A niobium-for-zirconium substitution in AgCoZr4 (space group P4/mcc, #124) (1 in every 16 substituted) was studied in SOGGA11, where its substitution energy equals 0.33 eV. Within LDA, a two-dimensional (2D) nanosheet of BiSbSe2Te (space group P21/m, #11) (number of layers: 1) is found to have a formation energy per atom of -0.18 eV/atom. A tin-for-bismuth substitution in BiLuSr2O6 (space group R-3, #148) (1 in every 4 substituted) was studied in HSE06, where its computed widest DOS gap near the Fermi level EF equals 3.190 eV, its computed energy of the lowest unoccupied state relative to the highest occupied state equals 0.000 eV, its total spin magnetic moment of the cell equals 1 μ_B and its highest spin magnetic moment among all atomic sites equals 0.115 μ_B. Within r2SCAN, Cu2Fe2Zr3P4 (space group P-3m1, #164) is found to have a unit-cell parameter a of 3.728 angstrom and a lattice parameter c of 13.38 angstrom. Within HSE06, the (10-10) face of InPtCe (space group P-62m, #189) (t_film = 13.0 Å) is found to have a computed band gap of 0.00 eV. As measured, bulk InPtCe (P-62m) has a band gap of 0 eV (a metal, no gap). A niobium-for-titanium substitution in Cr3Si-type PtTi3 (1 in every 24 substituted) was studied in HSE06, where its substitution energy equals -0.04 eV. The (1 0 0) face of In2Cu2Sb (space group C2/m, #12) (t_film = 17.2 Å) was studied in HSE06 (remark: doubtful: it includes the strain energy of another functional's geometry), where its surface energy per unit area equals 0.46 J/m². Within r2SCAN, a neutral tantalum-on-aluminum antisite (next to 6 Al and 6 Ta) in AlTaTiC (space group P-6m2, #187) (cell size N_atoms = 32) is found to have a density of states N(E) averaged over approximately EF ± 0.4 eV of 0.381 states/eV per atom. Within r2SCAN+D3(BJ), Hf4C2SiGe (space group P-6m2, #187) is found to have a volume of 15.5 Å³ per atom. Within MACE-MPA-0 (machine-learned potential), BiNiO4 (space group I41md, #109) is found to have a G_VRH of 48.18 GPa, a Young's modulus (Voigt–Reuss–Hill average) of 125.0 GPa, an elastic modulus C11 of 191.7 GPa, an elastic modulus C12 of 14.29 GPa, an elastic modulus C13 of 78.89 GPa and an elastic modulus C33 of 221.8 GPa. Within HSE06, a selenium-for-oxygen substitution in scheelite-type barium tungstate (space group I41/a, #88) (doped with 12.5% selenium) is found to have a lattice parameter c of 13.94 angstrom, an average distance from the dopant atom to the nearest neighboring atom of 2.332 angstrom and a volumetric strain based on volume per atom of 17.14 %. TiNbC2 (space group P4/mmm) was studied in rev-vdW-DF2 (remark: doubtful: it includes the strain energy of another functional's geometry), where its formation energy per atom equals -0.83 eV/atom. Within r2SCAN, the (010) surface of SrTa2O6 (space group C2/m) (7.7 Å film) is found to have a CBM depth below vacuum of 2.37 eV. Within HSE06, a tin-for-zinc substitution in Zn4Cu3Au (space group P4/mmm, #123) (1 in every 16 substituted) (remark: doubtful: it relaxed to a cell whose proportions differ from the given one's by over 8%) is found to have a substitution energy of 0.57 eV. Within HSE06@PBE, the (010) surface of SiGe (space group Cm) (7.9 Å film, hydrogen-capped) is found to have a CBM depth below vacuum of 3.10 eV. A neutral selenium-on-tellurium antisite (site 1 of 3) in Al2HgSeTe3 (space group P1, #1) (35-atom supercell, referenced to the pure elements) was studied in PBEsol, where its ΔEf equals -0.51 eV.